Computed values

| Compound | Case | Theory | Remark | Average bond length for the stretching mode [Å] |
|---|---|---|---|---|
| (2×1)-reconstructed Si(100) surface with each dimer atom capped by a single H | band of the symmetric C-H stretch of CH2 bonded to C and Si (mixed with the symmetric C-H stretch of CH2 bonded to two C; one mode per cell) at the reacting site after the step Si-H* + Si(nPr)Cl3 → Si-Si(nPr)Cl2* + HCl, 1.2 nm² cell | rev-vdW-DF2 | the product may have lower forms | 1.107 |
| amorphous SiO2 surface carrying 4.1 × 10¹⁴ OH/cm² | band of the O-H stretch of hydrogen-bonded OH bonded to Si (the lower in wavenumber of 2 such; one mode per cell) at the reacting site before the step O-SiHCl2* + H2O → O-SiHCl(OH)* + HCl (earlier: SiHCl3 binds at O-H and loses Cl as HCl), 1.5 nm² cell | rev-vdW-DF2 | one small patch, and a learned potential made the glass | 0.992 |
| (0001) surface of β-Si3N4 bearing 6.0 NH2 and 6.0 NH per square nanometer | band of the C-H stretch of CH3 bonded to N (mixed with the symmetric C-H stretch of CH3 bonded to N; the 3rd highest in wavenumber of 3 such; 2 modes per cell) at the reacting site after the step N-H* + Hf(NMe2)4 → N-Hf(NMe2)3* + HNMe2, 1.5 nm² cell | GGA-PBEsol | the product may have lower forms | 1.117 |